ruthenium aluminide (RuAl) (Pm-3m, no. 221), Al lattice sites left vacant at random, 2.8 per 100 lattice sites, i.e. 6% of the Al sublattice, ferromagnetic initialization
functional: GGA-PBEsol
remark: relaxed without spin
typical nearest-neighbor distance d(Al–Al): 2.92 Å
typical interatomic distance from aluminum to the closest ruthenium atom: 2.55 Å
typical nearest-neighbor distance d(Ru–Ru): 2.94 Å